Crystal  Method  Remark  Result
film of 3C-Ag (110) on tetragonal CuGaTe2 (110)  r²SCAN+rVV10  this method failed a lab check: work of separation  work of separation 1.05 J/m²
t-ZrO2 (001)/cubic Sc4C3 (100) heterojunction  r²SCAN+rVV10 with HSE06 band edges  -  valence offset (film less substrate) -4.47 eV; conduction offset (film less substrate) 0.256 eV
hexagonal MoSe2 (0001)/cubic GaN (110) heterojunction, lattice match 3  r²SCAN+rVV10 with HSE06 band edges  -  valence offset (film less substrate) 1.02 eV; conduction offset (film less substrate) -0.578 eV
film of rhombohedral Bi2Te2S (0001) on M-GdNbO4 (010)  r²SCAN+rVV10  -  work of separation 0.324 J/m²; shortest distance across 3.19 Å; interface dipole -0.152 eV
face-centered cubic Pt (100)/L-Mg2NF (001)  r²SCAN+rVV10 with HSE06 band edges  this method failed a lab check: a barrier's change between two metals on one substrate  electron barrier 2.07 eV; hole barrier 1.60 eV
film of tetragonal Ti4O5 (101) on chalcopyrite CuBS2 (101)  r²SCAN+rVV10  this method failed a lab check: work of separation  work of separation 2.32 J/m²
NiSb in contact with Ga2AsP (001)  r²SCAN with HSE06 band edges  this method failed a lab check: a barrier's change between two contacts on one III–V crystal; this method failed a lab check: a barrier's change between two nitrides or other such compounds on Si or Ge  electron barrier 1.18 eV; hole barrier 0.628 eV
film of tetragonal ScVO4 (101) on GaSe (0001) (P63/mmc)  r²SCAN+rVV10  -  work of separation 0.355 J/m²; shortest distance across 3.06 Å; interface dipole 0.358 eV